First-principles data

With r2SCAN, we obtain for Pd₆SbAs₂ [C2/m, #12] an electrons per atom (filled shells, Pd 4d) of 9.3, a band centre from the Fermi level (filled shells, Pd 4d) of -3.12 eV, an electrons per atom (filled shells, Sb 5s) of 1.6, a band centre from the Fermi level (filled shells, Sb 5s) of -10.20 eV, an electrons per atom (filled shells, Sb 5p) of 3.2 and a band centre from the Fermi level (filled shells, Sb 5p) of -4.35 eV.